Computed values

Si adlayer on the Mo(111) surface, cell cross-section 1.2 nm^2
functional: rev-vdW-DF2
work function (8.3 per nm²): 4.99 eV
mean Bader charge per adsorbate (8.3 per nm²): -0.27 e
work function (11.6 per nm²): 4.86 eV
mean Bader charge per adsorbate (11.6 per nm²): -0.17 e
work function (14.1 per nm²): 4.78 eV
mean Bader charge per adsorbate (14.1 per nm²): -0.14 e